- MgAuCu₂ [I4/mmm, No. 139]: PET-OMAD-S (machine-learned potential) Voigt–Reuss–Hill shear modulus 46.89 GPa, polycrystalline Young's modulus (Hill) 124.0 GPa, elastic tensor component C11 155.9 GPa, elastic tensor component C12 90.45 GPa, elastic tensor component C13 102.1 GPa, elastic tensor component C33 148.7 GPa
- FeCo₄Pd₃Pt₂ [Pmmm, No. 47]: EAM (force field) Voigt–Reuss–Hill shear modulus 63.93 GPa, polycrystalline Young's modulus (Hill) 173.5 GPa, highest Γ-point phonon frequency of the simulation cell 254.0 cm⁻¹, E_mix (ref. FeCo₄Pt₅ and FeCo₄Pd₅, both Pmmm) 8.350 meV/atom, Poisson's ratio (Hill) 0.357, polycrystalline longitudinal sound velocity 4.744 km/s